r²SCAN+rVV10 gives a tetragonal Hf$_{3}$Te$_{2}$ (001)/tetragonal LaOBr (001) stack a shortest interatomic distance across the interface of 3.70 Å and an interfacial dipole of 0.0803 eV.
r²SCAN+rVV10 predicts that a tetragonal In (001)/monoclinic AsS$_{2}$ (100) stack has a shortest interatomic distance across the interface of 2.59 Å and an interfacial dipole of -0.329 eV.
r²SCAN+rVV10 predicts that a hexagonal Nb$_{2}$GaC (0001)/rhombohedral Al$_{2}$O$_{3}$ (0001) stack has a shortest interatomic distance across the interface of 2.59 Å and an interfacial dipole of 1.65 eV.
r²SCAN+rVV10 gives a cubic Cr (110)/cubic SrS (100) stack, fit 2 a shortest interatomic distance across the interface of 2.51 Å and an interfacial dipole of 2.92 eV.
r²SCAN+rVV10 predicts that a cubic TiN (100)/cubic LiF (100) stack has a shortest interatomic distance across the interface of 2.78 Å and an interfacial dipole of 0.602 eV.
r²SCAN+rVV10 predicts that Im-3m K(100) on Fm-3m KF(100) has a shortest interatomic distance across the interface of 2.71 Å and an interfacial dipole of 1.26 eV.
r²SCAN+rVV10 predicts that a rhombohedral PtTe (0001)/hexagonal CdBr$_{2}$ (0001) stack has a shortest interatomic distance across the interface of 3.87 Å and an interfacial dipole of 0.124 eV.
r²SCAN+rVV10 predicts that Pm-3m LaB6(111) on Fm-3m YB12(111) has a shortest interatomic distance across the interface of 1.71 Å.
r²SCAN+rVV10 gives a cubic HfRu (111)/cubic C (111) stack a shortest interatomic distance across the interface of 2.09 Å.
r²SCAN+rVV10 gives a tetragonal MoO$_{2}$ (101)/trigonal CaI$_{2}$ (0001) stack a shortest interatomic distance across the interface of 3.07 Å and an interfacial dipole of 0.597 eV.
r²SCAN+rVV10 gives an orthorhombic CuSe$_{2}$ (010)/cubic ZnS (100) stack a shortest interatomic distance across the interface of 2.54 Å and an interfacial dipole of -0.489 eV.
r²SCAN+rVV10 predicts that a rhombohedral PtCoO$_{2}$ (0001)/triclinic Mg$_{2}$V$_{2}$O$_{7}$ (010) stack has a shortest interatomic distance across the interface of 1.97 Å and an interfacial dipole of -0.313 eV.
r²SCAN+rVV10 gives a hexagonal PtSb (10$\bar{1}$1)/cubic C (111) stack a shortest interatomic distance across the interface of 2.13 Å.
r²SCAN+rVV10 predicts that a hexagonal WN (10$\bar{1}$0)/cubic Rb$_{2}$Te (111) stack, fit 3 has a shortest interatomic distance across the interface of 2.96 Å and an interfacial dipole of 1.77 eV.
r²SCAN+rVV10 gives an orthorhombic CaTi$_{2}$O$_{4}$ (001)/cubic BP (100) stack a shortest interatomic distance across the interface of 2.77 Å.
r²SCAN+rVV10 gives a cubic AcH$_{2}$ (111)/cubic MgO (100) stack a shortest interatomic distance across the interface of 2.12 Å and an interfacial dipole of 0.407 eV.
r²SCAN+rVV10 gives an orthorhombic Ni$_{3}$B (001)/cubic C (111) stack, fit 3 a shortest interatomic distance across the interface of 1.54 Å.
r²SCAN+rVV10 predicts that I41md NbP(101) on Fm-3m CaSe(100), fit 2 has a shortest interatomic distance across the interface of 2.87 Å and an interfacial dipole of 1.33 eV.
r²SCAN+rVV10 gives a cubic Pd (100)/cubic Si (100) stack a shortest interatomic distance across the interface of 2.36 Å and an interfacial dipole of 0.0141 eV.
r²SCAN+rVV10 predicts that P63/mmc Ti(10-10) on P42/mnm SnO2(101) has a shortest interatomic distance across the interface of 1.93 Å and an interfacial dipole of -1.56 eV.
r²SCAN+rVV10 predicts that P63/mmc Ti2AlN(0001) on P63/mmc InGaO3(0001) has a shortest interatomic distance across the interface of 1.92 Å and an interfacial dipole of 0.417 eV.
r²SCAN+rVV10 gives a cubic ScRh$_{3}$ (111)/hexagonal AlN (11$\bar{2}$0) stack a shortest interatomic distance across the interface of 2.13 Å and an interfacial dipole of 0.0802 eV.
r²SCAN+rVV10 gives a tetragonal FeSn$_{2}$ (100)/hexagonal ZnO (10$\bar{1}$0) stack a shortest interatomic distance across the interface of 2.04 Å and an interfacial dipole of -0.544 eV.
r²SCAN+rVV10 gives a hexagonal AuSn (10$\bar{1}$1)/cubic NaBr (100) stack a shortest interatomic distance across the interface of 2.78 Å and an interfacial dipole of 0.779 eV.
r²SCAN+rVV10 predicts that a tetragonal In (101)/cubic CoCr$_{2}$O$_{4}$ (111) stack has a shortest interatomic distance across the interface of 2.15 Å and an interfacial dipole of -0.585 eV.
r²SCAN+rVV10 gives Fm-3m Cu(100) on P4/nmm NdOCl(001) a shortest interatomic distance across the interface of 2.70 Å and an interfacial dipole of 0.513 eV.
r²SCAN+rVV10 predicts that a hexagonal NbGe$_{2}$ (0001)/cubic CaSe (100) stack has a shortest interatomic distance across the interface of 2.73 Å and an interfacial dipole of 0.957 eV.
r²SCAN+rVV10 gives a cubic Au (111)/tetragonal AgAlTe$_{2}$ (101) stack a shortest interatomic distance across the interface of 2.66 Å and an interfacial dipole of 0.585 eV.
r²SCAN+rVV10 gives a hexagonal ZrTe (11$\bar{2}$0)/monoclinic HfO$_{2}$ (10$\bar{1}$) stack a shortest interatomic distance across the interface of 1.95 Å and an interfacial dipole of 0.322 eV.
r²SCAN+rVV10 predicts that a cubic NiSi$_{2}$ (110)/cubic HgPo (110) stack has a shortest interatomic distance across the interface of 2.67 Å.
r²SCAN+rVV10 gives an orthorhombic Co$_{2}$Si (001)/tetragonal ZrO$_{2}$ (101) stack, fit 3 a shortest interatomic distance across the interface of 1.75 Å and an interfacial dipole of 0.405 eV.
r²SCAN+rVV10 predicts that a cubic YNi$_{2}$ (100)/hexagonal AlN (10$\bar{1}$0) stack has a shortest interatomic distance across the interface of 2.25 Å and an interfacial dipole of -0.631 eV.